## Pd2Al3 (P-3m1), N at a vacancy of Pd near Pd on Al's site, replacing one 1a Al atom
DFT-PBEsol results
remark: not checked against measurements; probably only metastable against splitting into two defects
formation energy relative to the N_i–V_Al pair, vacancy on the 1an Al site: -0.35 eV